First-principles data

* Si(111) surface with each topmost Si atom bonded to one H atom, etch step (*Si)SiH2(OH) + HCl(g) → *SiH + SiH2Cl(OH)(g) (HCl breaking the last Si-Si back bond), 1.15 nm² supercell: HSE06-D3(BJ)//r2SCAN+rVV10 (remark: its k-points omit Γ, so the gap may be too wide) vacuum-referenced energy of the slab's lowest unoccupied state after reaction and desorption of any volatile product -3.45 eV